r²SCAN+rVV10 with HSE06 band edges run on orthorhombic TaNi3 (010)/cubic Li2AgSb (110) (remark: this method failed a lab check: a barrier's change between two metals on one substrate) finished: n-type Schottky barrier = 0.86 eV, p-type Schottky barrier = -0.20 eV